Computed values

We ran r²SCAN+rVV10 on an isolated slab with 8 metal-atom layers built from bulk ferroelectric Pca21 HfO2 in the (010) orientation (polar axis ∥ c, double-sided H2O adsorption at 2 per 26 Å² per face) (remark: not checked against measurements; sensitive to the arrangement of H; the k-mesh can miss a band edge) and found that its depth of the bulk conduction band minimum below the mean vacuum level of the two faces is 2.25 eV.
We ran one-shot HSE06 on r²SCAN+rVV10 orbitals and geometries on a free-standing (001) slab of monoclinic (P21/c) Hf0.5Zr0.5O2 with 6 cation layers (Hf/Zr alternating plane by plane, εxx = εyy = +1.5%, unpassivated) (remark: not checked against measurements; the k-mesh can miss a band edge) and found that its electron affinity (EA) from the bulk conduction band minimum, higher-vacuum-level face is 2.88 eV and its electron affinity from the bulk CBM at the surface with the lower vacuum level is 2.80 eV.
We ran HSE06 on r²SCAN+rVV10 geometries on an antipolar o-ZrO2 (100) film (Pbca, freestanding, 6 cation layers thick) (reference cell for hkl: 10.1 × 5.3 × 5.1 Å, adsorbate loading per face: 2 H2O per 27 Å²) (remark: not checked against measurements; sensitive to the arrangement of H; the k-mesh can miss a band edge) and found that its depth of the bulk conduction band minimum below the mean vacuum level of the two faces is 2.64 eV.
We ran one-shot HSE06 on r²SCAN+rVV10 orbitals and geometries on a freestanding anatase (I41/amd) TiO2 (101) slab with 4 cation layers (without adsorbed species) (remark: not checked against measurements; one-shot gaps come out too wide in this compound; the k-mesh can miss a band edge) and found that its depth of the bulk conduction band minimum below the mean vacuum level of the two faces is 4.38 eV.
When an isolated ZnO(110) slab of 16 cation planes built from the B1 (Fm-3m) phase (without adsorbed species) is calculated with r²SCAN+rVV10 (remark: not checked against measurements; the k-mesh can miss a band edge), the depth of the bulk conduction band minimum below the mean vacuum level of the two faces is 4.08 eV.
When a free-standing (110) film of 9 cation layers cut from rock salt (Fm-3m) MgO (bare) is calculated with HSE06 on r²SCAN+rVV10 geometries (remark: not checked against measurements; the k-mesh can miss a band edge), the depth of the bulk conduction band minimum below the mean vacuum level of the two faces is -0.28 eV.
We ran one-shot HSE06 on r²SCAN+rVV10 orbitals and geometries on an unsupported (110) thin film of fluorite-structured CeO2 (Fm-3m) with 12 cation layers (without adsorbed species) (remark: not checked against measurements; one-shot gaps come out too wide in this compound; the k-mesh can miss a band edge) and found that its EA (average of both surfaces) is 1.60 eV and its calculated E_gap (counting any surface states) is 4.07 eV.